Simulation summary

| Compound | Case | Method | Remark | Net spin moment (charge state +3) [μB] | Shortest distance across the vacancy, Ga-Ga (charge state +3) [Å] |
|---|---|---|---|---|---|
| an As vacancy near the interface of Al2O3 on As-terminated GaAs(001) | 9.4 Å into the GaAs from interface 1, the upper As-terminated (001) face of GaAs against Al2O3, at a site bonded to 4 Ga | HSE | one site in one model | 0.00 | 4.83 |